Hf2 N4 Nb1 Zr1 (No. 65), -4.5% uniaxial strain along [001], other dimensions held by r²SCAN -> density of states within about 0.2 eV of the Fermi level 0.327 states/eV per atom, uniaxial stress, positive in tension -25.93 GPa
N3 Nb1 Ti2 (No. 139) by optB88-vdW -> density of states within about 0.2 eV of the Fermi level 0.428 states/eV per atom
face-centered cubic gold, at 5 GPa by r²SCAN -> density of states within about 0.2 eV of the Fermi level 0.266 states/eV per atom, mean Fermi velocity 14.35 10⁵ m/s
molybdenum iron boride (No. 127), +1% uniaxial strain along [100] by SCAN -> density of states within about 0.2 eV of the Fermi level 0.462 states/eV per atom, spin polarisation near the Fermi level 2.68 %, largest spin moment on one atom 2.070 μB
Ta1 Zn3 (No. 221) by PBEsol -> density of states within about 0.2 eV of the Fermi level 0.312 states/eV per atom, mean Fermi velocity 5.953 10⁵ m/s
C1 Hf1 N2 Ti2 (No. 44) by optB86b-vdW -> density of states within about 0.2 eV of the Fermi level 0.368 states/eV per atom
RuBiFe2O6 (R3) by PW91 (remark: doubtful) -> density of states within about 0.2 eV of the Fermi level 0.521 states/eV per atom, spin polarisation near the Fermi level -86.73 %, largest spin moment on one atom 3.507 μB
NiAs-type PtBi (P63/mmc) by WC -> density of states within about 0.2 eV of the Fermi level 0.463 states/eV per atom, mean Fermi velocity 9.162 10⁵ m/s
Ge2 Pd1 Ru1 (No. 26) by r²SCAN -> density of states within about 0.2 eV of the Fermi level 0.141 states/eV per atom
Au1 Y1 (No. 221), on the lattice of YCu by PBE -> density of states within about 0.2 eV of the Fermi level 0.619 states/eV per atom, mean Fermi velocity 6.150 10⁵ m/s, Drude plasma energy (mean over directions) 5.640 eV, resistivity times mean free path, ρλ (mean over directions) 10.79 10⁻¹⁶ Ω m²
As4 Ba3 Cu2 (No. 12) by PBE+SOC -> density of states within about 0.2 eV of the Fermi level 0.549 states/eV per atom
As1 P1 Zn3 (No. 67), at 4 GPa by PBEsol -> density of states within about 0.2 eV of the Fermi level 0.183 states/eV per atom
Co1 Ni3 Pb3 Si1 (No. 6) by PBE -> density of states within about 0.2 eV of the Fermi level 0.489 states/eV per atom
Ag6 Ga1 Sb1 (No. 25), -1.5% uniaxial strain along [100] by PBE+D4 -> density of states within about 0.2 eV of the Fermi level 0.293 states/eV per atom
TiTa2NbN4 (P2/m), on the lattice of ZrTa2NbN4 by PBEsol -> density of states within about 0.2 eV of the Fermi level 0.464 states/eV per atom
vanadyl molybdate (No. 107), on the lattice of HfMoO5 by PBEsol -> density of states within about 0.2 eV of the Fermi level 0.386 states/eV per atom
In2 N1 Sb1 (No. 115) by LDA -> density of states within about 0.2 eV of the Fermi level 0.422 states/eV per atom, mean Fermi velocity 4.563 10⁵ m/s, elastic constant C11 50.23 GPa, elastic constant C12 102.5 GPa, elastic constant C13 69.24 GPa, elastic constant C33 84.86 GPa
CaF2-type nickel disilicide, +2% uniaxial strain along [111] by PBE -> density of states within about 0.2 eV of the Fermi level 0.310 states/eV per atom, mean Fermi velocity 6.655 10⁵ m/s, energy relative to the unstrained cell 3.171 meV/atom, uniaxial stress, positive in tension 3.751 GPa
C5 Ta3 Zr2 (No. 166), -3.6% biaxial strain in the (0001) plane, other dimensions held by RPBE -> density of states within about 0.2 eV of the Fermi level 0.252 states/eV per atom
WMoSi4 (C2/m), +2% biaxial strain in the (001) plane by PBEsol -> density of states within about 0.2 eV of the Fermi level 0.106 states/eV per atom, energy relative to the unstrained cell 16.47 meV/atom, mean in-plane stress, positive in tension 9.800 GPa
Pd6GeSi2 (P-6) by PBE+D2 (remark: doubtful: the k-mesh, or the interpolation on it, may be too coarse) -> density of states within about 0.2 eV of the Fermi level 0.223 states/eV per atom
CoNiSi4 (R-3m) by PBEsol -> density of states within about 0.2 eV of the Fermi level 0.178 states/eV per atom
Ba1 O6 Ru2 Sr1 (No. 38) by PBE -> density of states within about 0.2 eV of the Fermi level 0.648 states/eV per atom
Bi2CuSn (C2/m), at 0.5 GPa by PBE+D3(BJ) -> density of states within about 0.2 eV of the Fermi level 0.515 states/eV per atom, mean Fermi velocity 9.805 10⁵ m/s